Simulation summary

| Formula | Symmetry | Case | Functional | Ionization potential (IP) [eV] |
|---|---|---|---|---|
| AlTlI4 | P2_1/c, monoclinic | (0 1 0) slab, terminated by I (out of AlI2) over I, AlI (out of AlI2) and I, from the bulk band edges | HSE06 hybrid DFT | 7.0 |
| BaP2O6 | P2_1/c, monoclinic | (1 0 -1) slab, terminated by 2 O over O, from the bulk band edges | r2SCAN meta-GGA | 7.7 |
| CaBa2C6O6N6 | R-3, rhombohedral | (01-12) slab, terminated by O (out of BaO) over Ba (out of BaO) and C, from the bulk band edges | r2SCAN meta-GGA | 6.6 |
| CuTi2O10P2 | P2_1/c, monoclinic | (0 0 1) slab, terminated by Ti over O, from the bulk band edges | r2SCAN meta-GGA | 5.5 |